Task: estimate the DFT-r2SCAN result for Mo segregated at the Σ5 (310)[001] symmetric tilt grain boundary in bcc W (W-site substitution at the site of greatest compression, GB area per solute 0.79 nm²) (remark: this method missed its lab check).
Answer: ΔE_seg (bulk W substitutional reference, negative = exothermic segregation) -0.02 eV